Computed values

compound  space group  method  theoretical E$_{gap}$ [eV]
Cs$_3$Li$_2$GeAsP$_2$  C222, #21  rev-vdW-DF2  0.5